diamond cubic elemental silicon in Fd$\bar{3}$m, Na interstitial adjacent to substitutional Pt, charge 0, spin 1/2, about C1 symmetry, nucleus: Si with 4 Si at 2.35 to 2.36 Å, 5.93 Å from the atom with the most spin by HSE06 (remark: the ground state is unsure) => N↑ − N↓ in the atom's Voronoi cell 0.028 electrons, net s-electron spin within the atom's projector augmented-wave sphere 0.003 electrons, spin-up minus spin-down p occupation in the atom's PAW sphere 0.011 electrons, d-orbital spin population in the atom's PAW sphere 0.001 electrons
bixbyite indium sesquioxide in Ia$\bar{3}$, Zn atom occupying an In lattice site adjacent to a N atom occupying an O lattice site, charge +2, C1 symmetry, atom: the defect's N, with 1 O and 1 Zn as neighbours by r2SCAN => valence angle ∠(O–N–Zn) 85 deg